Calculated properties

Calculations on CaZn2PBr3 [Pm] with HSE06 yield a computed energy gap of 2.84 eV. Calculations on monoclinic HfNbTa2C4 [P2/m] with PBEsol yield a density of states within about 0.2 eV of the Fermi energy of 0.325 states/eV per atom, a polycrystalline shear modulus in the Voigt-Reuss-Hill approximation of 223.4 GPa, a Hill-averaged Young's modulus of 541.8 GPa, a Poisson's ratio ν_H in the Hill approximation of 0.212, a polycrystalline longitudinal sound velocity of 6.973 km s⁻¹ and a speed of sound (shear waves, polycrystal) of 4.214 km s⁻¹.